Calculated properties

Ca10Ge16B6O51 in Pba2 was studied in HSE06, where its lattice constant a equals 15.129 Å, its lattice constant b equals 26.404 Å and its lattice constant c equals 4.727 Å.

monoclinic Ce1 Cl1 Mo1 O4 in Pc was studied in PBE0, where its lattice constant a equals 9.590 Å, its lattice constant b equals 5.869 Å, its lattice constant c equals 7.897 Å and its cell angle β equals 90.06 degrees.